LAK on r2SCAN geometries predicts that a Zn atom (bonded to 4 O and 1 H; to 4 O without the defect; 2.22 Å from the defect) at an O vacancy holding two H (charge +2; as one H on metal and a hydroxyl; the missing O was bonded to 2 In and 2 Zn; nearest metals In at 2.0 Å, In at 2.2 Å, Zn at 2.2 Å, Zn at 2.3 Å and Ga at 3.4 Å) in amorphous InGaZnO4 of low density (5.24 g/cm³) (remark: such values missed their lab check; a learned potential made the glass) has a QCC C_Q for Zn-67 of -32.8 MHz.